Computed values

1. Al adatom on free-standing 1L 1H-MoSe2 with a V_Mo + 3V_Se defect complex of adjacent sites, cut from the upper face, at the site where it settles coming from above, 77 atoms per repeat unit of the sheet: HSE06+rVV10 on r2SCAN+rVV10 geometries E_HOMO − E_vac (atom side) -5.52 eV, LUMO energy relative to the vacuum level on the atom's side -4.75 eV
2. Nb adatom on a free-standing 1H-WSe2 monolayer with a V_Se2 column vacancy (top and bottom Se of the same column missing), adsorption geometry, 79-atom sheet under periodic boundary conditions: r2SCAN+rVV10 E_HOMO − E_vac (atom side) -4.45 eV, LUMO energy relative to the vacuum level on the atom's side -4.01 eV
3. single Cd atom on freestanding monolayer h-BN with a tetravacancy (one B and its three nearest neighbours missing), adsorption geometry, 68-atom sheet under periodic boundary conditions: r2SCAN+rVV10 E_HOMO − E_vac (atom side) -5.21 eV, LUMO energy relative to the vacuum level on the atom's side -2.43 eV
4. one Ru atom on free-standing monolayer 1T-HfS2 with two S vacancies, one in each face and as close as they can be, where it lands, in a periodic sheet of 46 atoms: HSE06+rVV10 on r2SCAN+rVV10 geometries E_HOMO − E_vac (atom side) -6.18 eV, LUMO energy relative to the vacuum level on the atom's side -4.74 eV
5. single silver adatom on suspended monolayer HfSe2 (1T polytype) without defects, adsorption geometry, 48-atom sheet under periodic boundary conditions: HSE06+rVV10 on r2SCAN+rVV10 geometries (remark: the spin state depends on the k-mesh) E_HOMO − E_vac (atom side) -4.71 eV, LUMO energy relative to the vacuum level on the atom's side -4.46 eV
6. Al adatom on free-standing 1L 1H-WS2 with a V_W + 3V_S defect complex of adjacent sites, cut from the upper face, at the site where it settles coming from above, 77 atoms per repeat unit of the sheet: HSE06+rVV10 on r2SCAN+rVV10 geometries E_HOMO − E_vac (atom side) -5.87 eV, LUMO energy relative to the vacuum level on the atom's side -5.15 eV
7. isolated Zn atom on a suspended pristine 1H-MoSe2 monolayer, adsorption geometry, 81-atom sheet under periodic boundary conditions: HSE06+rVV10 on r2SCAN+rVV10 geometries E_HOMO − E_vac (atom side) -5.77 eV, LUMO energy relative to the vacuum level on the atom's side -3.87 eV
8. one Fe adatom on freestanding monolayer h-BN with a ring vacancy of six atoms, adsorption geometry, 66-atom sheet under periodic boundary conditions: HSE06+rVV10 on r2SCAN+rVV10 geometries E_HOMO − E_vac (atom side) -5.72 eV, LUMO energy relative to the vacuum level on the atom's side -3.49 eV
9. one Ni adatom on defective free-standing monolayer 1T-PtSe2 (one Pt vacancy), at the site where it settles coming from above, 47 atoms per repeat unit of the sheet: r2SCAN+rVV10 E_HOMO − E_vac (atom side) -5.40 eV, LUMO energy relative to the vacuum level on the atom's side -4.73 eV
10. single Rh adatom on suspended monolayer 1H (trigonal prismatic) MoS2 with one Mo site occupied by Re, adsorption geometry, 81-atom sheet under periodic boundary conditions: r2SCAN+rVV10 E_HOMO − E_vac (atom side) -5.61 eV, LUMO energy relative to the vacuum level on the atom's side -4.30 eV
11. one Re atom on unsupported monolayer h-BN with a di-vacancy defect, adsorption geometry, 70-atom sheet under periodic boundary conditions: HSE06+rVV10 on r2SCAN+rVV10 geometries E_HOMO − E_vac (atom side) -5.05 eV, LUMO energy relative to the vacuum level on the atom's side -3.02 eV
12. one Fe atom on a free-standing 1H-WSe2 monolayer with an Se tetravacancy, two adjacent sites vacant in both the top and bottom faces, adsorption geometry, 77-atom sheet under periodic boundary conditions: HSE06+rVV10 on r2SCAN+rVV10 geometries E_HOMO − E_vac (atom side) -5.25 eV, LUMO energy relative to the vacuum level on the atom's side -4.35 eV